{"formula": "Ni2Al3", "sg": "P-3m1", "case": "one excess Si atom, Al-site kick-out, with the displaced Al kept in the cell", "xc": "RPBE", "remark": "not checked against measurements", "formation energy relative to that of Si's most stable site (extreme Ni-rich limit, where a native defect costs no energy) [eV]": 1.00, "formation energy relative to that of Si's most stable site (extreme Al-rich limit, where a native defect costs no energy) [eV]": 0.47, "formation energy relative to that of Si's most stable site (chemical potentials midway between their two extremes) [eV]": 0.71}